DFT results

Q: What does r2SCAN give for CdSe (#186) (wurtzite phase, under uniaxial tensile stress in the [101̄0] direction)?
A: The d_min(Cd–Se) at peak stress (neighbor pairs of the unstrained lattice) is 2.65 Å and the length of the longest original Cd–Se bond at the stress maximum is 2.94 Å.